Computed values

When dissociation of adsorbed CH$_3$C(CH$_3$)NCCH$_3$ into CH$_3$C(CH$_2$)NCCH$_3$* and H* on Si-terminated CoSi$_2$(111) is calculated with harmonic transition-state theory on RPBE//rev-vdW-DF2, the log10 of the forward rate constant in s⁻¹ at 200 °C is 3.8, the log10 of the forward rate constant in s⁻¹ at 300 °C is 5.3, the log10 of the forward rate constant in s⁻¹ at 400 °C is 6.4 and the log10 of the reverse rate coefficient in s⁻¹ per surface site at 300 °C, for unit coverages of the reacting species is 4.1.
When the reaction O-H* + HfCp(OMe)3 → O-Hf(C5H5)(OMe)2* + MeOH (HfCp(OMe)3 = (cyclopentadienyl)trimethoxohafnium) on hydroxylated m-ZrO$_2$(-111), bridging OH coverage 4.5 nm⁻² (1.33 nm² cell, gas at 10 Pa) is calculated with transition-state theory on optB88-vdW//r²SCAN+rVV10 (remark: r2SCAN+rVV10 missed its lab check on sticking probabilities; a lower path may exist; includes a rearrangement of the surface; with estimated vibrations), the log10 of the net rate per site in s⁻¹ at 150 °C, ignoring competing reactions is -0.2, the log10 of the net rate per site in s⁻¹ at 250 °C, ignoring competing reactions is 2.1, the log10 of the net rate per site in s⁻¹ at 350 °C, ignoring competing reactions is 3.5 and the log10 of the net rate per site in s⁻¹ at 450 °C, ignoring competing reactions is 3.9.
When WO(OH)* → WO$_2$* + H* on the Si-terminated tetragonal WSi$_2$(112) surface is calculated with RPBE//rev-vdW-DF2, the transition-state energy relative to the adsorbed reactant is 0.92 eV.
We ran transition-state theory on rev-vdW-DF2//r²SCAN+rVV10 on the reaction O-H* + butanal → O-(butanal·H)* on amorphous WO3 with 4.1 OH per nm² (a model of tungsten's native oxide) (1.46 nm² cell, gas at 10 Pa) (remark: this method missed its lab check on sticking probabilities; one patch of a glass that a learned potential made) and found that its Arrhenius activation energy of the reaction from the adsorbed state at 250 °C is 0.48 eV, its log10 of the rate constant from the adsorbed state in s⁻¹ at 250 °C is 7.1, its log10 of the rate constant of the reverse reaction in s⁻¹ at 250 °C is 12.2 and its log10(r$_{fwd}$ / s⁻¹) per site at 250 °C, reverse reaction neglected is 2.6.
We ran rev-vdW-DF2//r²SCAN+rVV10 on the reaction MoO2Br2 → MoO2Br* + Br* on a-Al$_2$O$_3$ with an OH site density of 7.2 sites/nm² (1.11 nm² cell) (remark: r2SCAN+rVV10 missed its lab check on barriers; includes a surface proton's move; one patch of a glass that a learned potential made; other bonds change too; the slab has a lower form) and found that its E$_{TS}$ − E$_{IS}$, with the adsorbed state as initial state (IS) is 1.27 eV.
We ran r²SCAN+rVV10 on perovskite SrTiO3 with 1 Sc for Ti and 1 Nb for Ti in 8 formula units (lowest arrangement found, stress-free, space group P1, pseudocubic axes a ≤ b ≤ c) (remark: not checked against measurements; functionals give different space groups; the cell is polar, so this may be a frozen ferroelectric's response; omits the quantum motion that keeps real SrTiO3 non-polar; includes local shifts around the defects) and found that its formal-charge ionic polarization is 11.4 μC/cm².
When the elementary step SiHF* + * → SiF* + H* on Mo(110) is calculated with harmonic transition-state theory on RPBE//rev-vdW-DF2, the log10 of the forward rate constant in s⁻¹ at 200 °C is 11.7, the log10 of the forward rate constant in s⁻¹ at 300 °C is 11.9, the log10 of the forward rate constant in s⁻¹ at 400 °C is 12.1 and the log10 of the reverse rate coefficient in s⁻¹ per surface site at 300 °C, for unit coverages of the reacting species is 8.5.
We ran HSE06+rVV10 on r²SCAN+rVV10 geometries on one K atom on free-standing pristine monolayer 1T-HfSe2 (remark: the same calculation in r2SCAN+rVV10 missed its lab check) and found that its E$_{bind}$ at the most favourable binding site, free-atom reference, positive when bound is 2.56 eV.
When the gas-phase dissociative electron attachment e⁻ + IrCp(CO)(NMe3) → IrCp(CO)⁻ + NMe3 is calculated with r²SCAN-D4//ωB97X-D3(BJ) (remark: not checked against measurements), the 0 K thermochemical threshold energy is 0.00 eV.
We ran r²SCAN+rVV10 on wurtzite AlN with La on 33.3% of the cation sites (stress-free, one quasi-random Al32La16N48 cell) (remark: not checked against measurements) and found that its unit-cell dimension a is 3.377 angstrom and its c-axis lattice parameter is 5.401 angstrom.
We ran LAK on r²SCAN geometries on a Zn atom (bonded to 4 O; 3.03 Å from the defect) at an O vacancy holding two H (charge +2; as one H on metal and a hydroxyl; the missing O was bonded to 1 In and 3 Zn; nearest metals Zn at 1.9 Å, Zn at 1.9 Å, In at 2.4 Å, Zn at 2.5 Å and Zn at 3.0 Å) in amorphous In-Zn oxide (In:Zn = 1:3) (remark: such values missed their lab check; a learned potential made the glass) and found that its C_Q(⁶⁷Zn) is 8.4 MHz.
We ran r²SCAN on r²SCAN+rVV10 geometries on a C atom (bonded to 3 H and C; one of 2 alike) of intact adsorbed 3-hexyne on adsorbate-free W(110) (coverage 0.88 per nm²) and found that its Q$_{Bader}$ of C (ground state) is 0.00 e, its Bader charge on C in the core-hole state, including the charge of the hole is -1.10 e and its Bader electrons gained by the adsorbate upon core-hole creation (overestimates the charge transfer) is 0.50.
We ran r²SCAN + Boltzmann transport on γ-TiAl in P4/mmm (remark: this method missed its lab check) and found that its a-axis phonon-limited resistivity at 673 K is 34.6 uOhm cm, its electrical resistivity due to phonon scattering at 673 K, current along c is 61.1 uOhm cm and its phonon-limited electrical resistivity at 673 K, averaged over directions is 40.5 uOhm cm.
When Ge-H oxidation in Ge(SiH$_3$)F$_2$-H (SiGe model cluster) by CH3COOOH(aq) (3 further explicit waters, etchant at 1 mol/L, multistep oxidation) is calculated with r²SCAN-D4/SMD//B3LYP-D4 (remark: this method missed its lab check; in ωB97M-V/SMD it lies below a neighboring minimum, so is no barrier from that side), the activation free energy ΔG‡ from the isolated reactants to TS1 at 25 °C (H transfer with formation of the Ge-O bond) is 18.2 kJ mol⁻¹.
When AlCl3 adsorbed on bare β-Si3N4(0001) (coverage 0.67 per nm², intact) is calculated with r²SCAN+rVV10 (remark: not checked against measurements; counts from the monomer, though the vapour can be largely dimers; the surface is metastable, as it has a lower form; at best metastable, as a reacted form is lower in r2SCAN+rVV10), the adsorption energy (negative if bound) is -4.21 eV.
When HI adsorbed on Si-terminated IrSi(011) (axes b < a < c) is calculated with r²SCAN+rVV10//rev-vdW-DF2 (remark: the same calculation in rev-vdW-DF2 missed its lab check; some starts fell apart, so it may be short-lived), the adsorption energy E$_{ads}$ (negative = bound) is -0.48 eV.
We ran HISS on Ag replacing Hf in m-hafnium oxide (net spin 1 μB at charge +2 and 0 μB at charge +1, in a metastable form at charge +1) (remark: such values missed their lab check) and found that its Franck–Condon relaxation energy in charge state +2 after a vertical transition from charge state +1 is 1.23 eV, its electron–phonon coupling strength (Huang–Rhys factor) in charge state +2, from the geometry of charge state +1 is 38, its ħΩ (charge +2, +2/+1 configuration coordinate) is 28 meV, its Franck–Condon relaxation energy in charge state +1 after a vertical transition from charge state +2 is 1.33 eV, its electron–phonon coupling strength (Huang–Rhys factor) in charge state +1, from the geometry of charge state +2 is 38 and its ħΩ (charge +1, +2/+1 configuration coordinate) is 30 meV.
We ran r²SCAN+rVV10 on wurtzite-structure GaN containing 16.7 at.% magnesium and 16.7 at.% zirconium relative to total cations ((0001) film at 0% biaxial strain, one quasi-random Ga32Mg8Zr8N48 cell) (remark: this method missed its lab check) and found that its high-frequency relative permittivity ε$_∞$ perpendicular to c is 5.75 and its electronic contribution-only relative permittivity ε$_∞$,33, 3 ∥ c is 5.91.
We ran LAK ΔSCF on r²SCAN geometries on a Ga atom (neighbours O at 1.80, 1.83, 1.85 and 1.86 Å; nearest metal Ga at 2.97 Å) in a-In–Ga–Zn–O with cation ratio In:Ga:Zn = 4:2:3 (defect-free, quenched sample 5) (remark: not checked against measurements; a learned potential made the glass) and found that its ΔE$_B$(Ga 2p) with respect to the pristine-film Ga average is -0.63 eV.
We ran RPBE//rev-vdW-DF2 on the dissociation of adsorbed CH$_4$ into adsorbed CH$_3$ and H on the Al/Ni-terminated NiAl(110) surface and found that its transition-state energy relative to the adsorbed reactant is 1.67 eV and its transition-state level on the energy profile, with the gas-phase reactant as zero is 1.72 eV.
We ran LAK on r²SCAN geometries on an In atom (bonded to 6 O at 2.12 to 2.23 Å) in amorphous In-Ga oxide (In:Ga = 3:1) (defect-free, quenched sample 1) (remark: such values missed their lab check, which had only other elements; a learned potential made the glass) and found that its ¹¹⁵In C_Q is -32 MHz.
When a Ga atom (with a share of the trapped electrons; neighbours O at 1.86, 1.88 and 2.03 Å; nearest metal Zn at 2.42 Å; 1.43 Å from the defect) at an O vacancy (charge 0; the missing O was bonded to 1 Ga and 2 Zn; nearest metals Ga at 1.4 Å, Zn at 1.8 Å, Ga at 2.9 Å, Zn at 3.1 Å and Ga at 3.8 Å) in a-InGaZnO$_4$ (low density, 5.53 g/cc) is calculated with r2SCAN meta-GGA (remark: such values missed their lab check; a learned potential made the glass), the ⁷¹Ga QCC (C_Q) is -26.9 MHz and the η (EFG) is 0.85.
We ran rev-vdW-DF2 on the band of the twist of NH2 bonded to Hf and Si (mixed with the rock of NH2 bonded to Hf and Si; one mode per cell) at the reacting site after the step N-H* + Hf(NEtMe)4 → N-Hf(NEtMe)3* + HNEtMe on α-cristobalite SiO$_2$(101) slab bearing 4.9 NH$_2$ per square nanometer of surface (1.6 nm² cell) (remark: such values missed their lab check in r2SCAN+rVV10; one of several forms of this termination; the product may have lower forms) and found that its harmonic frequency is 1021 cm^-1.
When polar orthorhombic Hf$_{0.5}$Zr$_{0.5}$O$_2$ (space group 29) with a cation-site Ge fraction of 6.25% (clamped to the polar phase's (001) plane at +1% biaxial strain, in its own lowest orientation, one quasi-random Hf15Zr15Ge2O64 cell) is calculated with r²SCAN+rVV10, the Bader charge of Ge (average) is 2.52 e, the Bader charge of Hf (average) is 2.73 e, the Bader charge of Zr (average) is 2.69 e and the Bader charge of O (average) is -1.35 e.
We ran PBE0-D3(BJ) on the gas-phase reaction FeCpEt(CO)2 → FeEt(CO)2 + Cp (remark: not checked against measurements) and found that its bond dissociation enthalpy at 298 K is 297.7 kJ mol⁻¹ and its ΔS$_{rxn}$ at 298 K and 1 bar is 213 J/(mol K).
When the transition state of the gas-phase ligand exchange Ni(CH2CHCH2)Cp + SiH3N(CH3)2 → Ni(N(CH3)2)Cp + SiH3CH2CHCH2 (triplet path) is calculated with ωB97X-D3(BJ), the d(Ni–C) of the breaking bond is 2.32 angstrom, the MBO(Ni–C) for the breaking bond is 0.74, the d(Si–N) of the breaking bond is 1.95 angstrom, the MBO(Si–N) for the breaking bond is 0.60, the interatomic distance R(Ni-N) of the incipient bond is 2.02 angstrom and the forming-bond Ni-N Mayer BO is 0.53.
We ran optB88-vdW//rev-vdW-DF2 on NO adsorbed on Ir(111) (1.03 nm² cell) and found that its E$_{ads}$ per adsorbate at 1.0 nm⁻² (average, negative = bound) is -2.15 eV, its E$_{ads}$ per adsorbate at 3.9 nm⁻² (average, negative = bound) is -2.08 eV, its E$_{ads}$ per adsorbate at 5.8 nm⁻² (average, negative = bound) is -2.07 eV, its E$_{ads}$ per adsorbate at 7.8 nm⁻² (average, negative = bound) is -2.05 eV, its E$_{ads}$ per adsorbate at 9.7 nm⁻² (average, negative = bound) is -2.02 eV and its E$_{ads}$ per adsorbate at 11.6 nm⁻² (average, negative = bound) is -1.99 eV.
When the gas-phase reaction Hf(N(CH3)2)4 + cyclo[CH2SiH2CH2SiH2] → Hf(CH2SiH2CH2SiH2N(CH3)2)(N(CH3)2)3 (second reactant: a molecular model of a carbosilane ring of two Si; surface modeled: a low-k organosilicate) is calculated with ωB97M-V//ωB97X-D3(BJ) (remark: not checked against measurements; another of the model's groups binds in the highest saddle, which may lie too low), the activation enthalpy at 298 K relative to the separated reactants on the singlet surface is 18.4 kJ mol⁻¹.
We ran vdW-DF2 on OH on the bare aluminum (111) surface (coverage 0.91 per nm², intact) (remark: may include a relaxation of the slab itself) and found that its minimum O-Al distance between adsorbate O and surface Al is 1.94 angstrom.
When CH$_2$CHCH$_2$ adsorbed on the Al/Ir-terminated IrAl(110) surface is calculated with rev-vdW-DF2, the net Bader charge of the adsorbate is -0.23 e, the ΔΦ$_{ads}$ at an area of 1.02 nm² per adsorbate is -0.56 eV and the wavenumber of the stiffest harmonic adsorbate mode is 3089 cm^-1.
When an Al atom (in AlCl; bonded to Cl, and to 3 Co of the surface) of reacted AlCl3 (split into AlCl (on Co) and 2 × Cl (on Co)) on adsorbate-free Co(0001) (coverage 1.19 per nm²) is calculated with r²SCAN ΔSCF on r²SCAN+rVV10 geometries (remark: its lab check passed, but had no case like this; its calibration, in a metal, may not carry over; other products may be lower), the Al 2p3/2 binding energy (referenced to the Fermi level, calibrated to one measured line) is 73.07 eV.
We ran rev-vdW-DF2 on the dissociation of adsorbed Al(CH$_3$CH(CH$_2$)CH$_3$)I into adsorbed AlI and CH$_3$CH(CH$_2$)CH$_3$ on Al-terminated Al$_3$Ti(110) (remark: this method puts whole depositions too far uphill) and found that its surface reaction energy ΔE, each adsorbate in its own cell is 0.50 eV.